Computed values

rev-vdW-DF2 predicts that SiHCl* on the Ni-terminated δ-Ni₂Si(100) surface (axes b < a < c) has a shortest Si-Ni distance (adsorbate Si, surface Ni) of 2.20 Å, a shortest Si-Si bond length at the adsorbate/surface interface of 2.83 Å, a shortest H-Ni distance (adsorbate H, surface Ni) of 1.61 Å, an intra-adsorbate Si–H bond length of 1.68 Å and an intra-adsorbate Si–Cl bond length of 2.09 Å.
vdW-DF2 gives SiH2(NMe2)2 adsorbed on bare NiSi(010), in the setting Pnma, whose b is the shortest axis (coverage 0.89 per nm², intact) (remark: the thin slab distorts; the surface is metastable, as it has a lower form) a shortest adsorbate–surface Si–Ni distance of 2.28 Å.